Within DFT-HSE06, a Mg-on-In substitution (site 5 of 5) in In₅Al₂N₃As₄ (#160) (1/15 substitution) is found to have an electronic density of states near the Fermi level (within about 0.4 eV) of 0.075 states/eV per atom.